Calculated properties

Crystal, Case, Functional, Remark, Hill bulk modulus [GPa], Hill shear modulus [GPa]
"HfO2:Y (monoclinic P21/c, 12.5 cat.% Y, compensating V_O at 3.12% of O sites, dopants sequentially filling adjacent cation planes ⊥ polar-phase c axis)", "σ = 0, Hf28Y4O62 supercell", r²SCAN+rVV10, not checked against measurements, 200, 92